Calculated properties

According to r2SCAN+rVV10, a free-standing HfO2 slab (parent phase: polar orthorhombic Pca21, orientation: (001), cation layers: 6) (polar axis [001], 2 × (O → NH) per side per 26 Å², surfaces named by the polarization before relaxation) (remark: not checked against measurements; the film left that phase as it relaxed, and what it became depends on the search) has an effective coordination number CN_eff for cation plane 1, starting from the surface with positive polarization charge of 4.8, an effective coordination number CN_eff for cation plane 2, starting from the surface with positive polarization charge of 6.7, an effective coordination number CN_eff for cation plane 3, starting from the surface with positive polarization charge of 6.7, an effective coordination number CN_eff for cation plane 4, starting from the surface with positive polarization charge of 6.7, an effective coordination number CN_eff for cation plane 5, starting from the surface with positive polarization charge of 6.7 and an effective coordination number CN_eff for cation plane 6, starting from the surface with positive polarization charge of 4.8. According to r2SCAN+rVV10, a free-standing Hf0.5Zr0.5O2 slab (parent phase: polar orthorhombic Pca21, orientation: (001), cation layers: 6) (polar axis c, Hf and Zr in alternate planes, with 1 × (O replaced by N on the positive face and H⁺ added on the negative face) per 26 Å² cell) (remark: not checked against measurements) has an effective coordination number CN_eff for cation plane 1, starting from the surface with positive polarization charge of 5.1, an effective coordination number CN_eff for cation plane 2, starting from the surface with positive polarization charge of 6.2, an effective coordination number CN_eff for cation plane 3, starting from the surface with positive polarization charge of 6.8, an effective coordination number CN_eff for cation plane 4, starting from the surface with positive polarization charge of 6.8, an effective coordination number CN_eff for cation plane 5, starting from the surface with positive polarization charge of 6.7 and an effective coordination number CN_eff for cation plane 6, starting from the surface with positive polarization charge of 5.7. According to r2SCAN+rVV10, a substrate-free ZrO2 film 8 cation layers thick, cut parallel to the (011) plane of the monoclinic P21/c crystal (2 N substituted for 3 O, 1× per 38 Å² surface cell on each side) (remark: not checked against measurements) has an effective coordination number (ECoN) of cation layer 1, counted from the surface (average of the two surfaces) of 4.7, an effective coordination number (ECoN) of cation layer 2, counted from the surface (average of the two surfaces) of 6.0, an effective coordination number (ECoN) of cation layer 3, counted from the surface (average of the two surfaces) of 6.7 and an effective coordination number (ECoN) of cation layer 4, counted from the surface (average of the two surfaces) of 6.7. According to r2SCAN+rVV10, a free-standing (110) film of 4 cation layers cut from rutile (P42/mnm) TiO2 (2×1 cell, with 2 HCl taken up on each face per 38 Å² cell) (remark: not checked against measurements) has an effective coordination number (ECoN) of cation layer 1, counted from the surface (average of the two surfaces) of 5.8 and an effective coordination number (ECoN) of cation layer 2, counted from the surface (average of the two surfaces) of 5.9.